{"compound": "RbCl2F", "space_group": "Cm, no. 8", "method": "HISS", "computed band gap [eV]": 5.20}
{"compound": "Mg2ScCd", "space_group": "I4/mmm, no. 139", "method": "r²SCAN", "computed band gap [eV]": 0.00}
{"compound": "UNi4Pt", "space_group": "R3m, no. 160", "method": "HISS", "computed band gap [eV]": 0.00}
{"compound": "CsNaPH", "space_group": "P3m1", "method": "HSE06", "computed band gap [eV]": 1.88}
{"compound": "PdS", "space_group": "P42/mmc", "system": "(101) surface, 9.1 Å film", "method": "r²SCAN+rVV10", "computed band gap [eV]": 0.48, "measured": "PdS (P42/m): band gap = 1.6 eV (approximate, n-type)"}
{"compound": "NbSe2Br2", "space_group": "C2/m", "system": "sheet, 2 layers", "method": "LDA", "computed band gap [eV]": 1.02}
{"compound": "rutile SnO2", "space_group": "P42/mnm", "system": "(101) surface, 5.3 Å film", "method": "HSEsol", "computed band gap [eV]": 2.37, "measured": "SnO2 (P42/mnm): band gap = 3.6 eV (n-type)"}
{"compound": "La5Ir2Zn5", "space_group": "C2/m, no. 12", "system": "(100) surface plane, film thickness 17.2 Å", "method": "HSE12s", "computed band gap [eV]": 0.00}